Compound, System, Functional, Remark, Adsorbate-induced vacuum level shift relative to the adsorbate-free surface [eV]
amorphous SiO2 surface with OH at an areal density of 4.1 nm⁻², "adsorbed product of the step O-H* + O-SiHCl2* → (O)2SiHCl* + HCl (earlier: SiHCl3 binds at O-H and loses Cl as HCl), coverage 0.69 × 10¹⁴ cm⁻²", r2SCAN on r2SCAN+rVV10 geometries, "one small patch, and a learned potential made the glass; the surface is metastable, as it has a lower form; the product may have lower forms", 0.21